Within r2SCAN+rVV10, the reaction B-N + CH3OH → B-OCH3 + H-N of one molecule with one B-N bond in amorphous Si28B24N54C8H10 cell representing SiBCN with 8 at.% H (at one 1.46 Å bond picked for a low transition state, with the attacked B bonded to 2 N and 1 C, and the leaving N to 1 B and 2 Si at angles of 109° and 114° to the bond, in the product) (remark: the glass is a bond-switching model; the attacked bond doesn't fully break) is found to have a distance from the attacked B to the leaving N of 1.72 Å, a distance from the attacked B to the molecule's O of 1.44 Å, a distance from the molecule's O to the transferred H of 2.35 Å and a distance from the leaving N to the transferred H of 1.03 Å.